- clean Ir(111) vs. amorphous SiO2 with 4.1 OH/nm², initial uptake of HfCl4 with no inhibitor, precursor partial pressure 10 Pa: transition-state theory on optB88-vdW//r²SCAN+rVV10 (no better than guessing on published processes) (remark: r2SCAN+rVV10 missed its lab check on sticking probabilities; first steps on ideal surfaces, not a film's selectivity; one patch of a glass that a learned potential made; the limits are for a further step that takes 1 s or no time; the slab has a lower form; this approach missed its lab check on selectivity; uptake on Ir(111) may be too high) lower bound on log10 of the ratio of uptake rates, Ir(111) to SiO2, at 250 °C -4.6, lower bound on log10 of the ratio of uptake rates, Ir(111) to SiO2, at 350 °C -6.4, log10(uptake rate on Ir(111) / uptake rate on SiO2) at 250 °C, upper limit 0.0, log10(uptake rate on Ir(111) / uptake rate on SiO2) at 350 °C, upper limit 0.1